DFT results

| formula | symmetry | system | method | WF [eV] |
|---|---|---|---|---|
| tetragonal RuUSb2 | P4/nmm, No. 129 | (100)-oriented surface, RuUSb2 termination above RuUSb2 | r2SCAN | 4.01 |
| cubic InCu4Sc | F-43m, No. 216 | (110)-oriented surface, 2 Cu termination above ScCu2In | r2SCAN | 4.34 |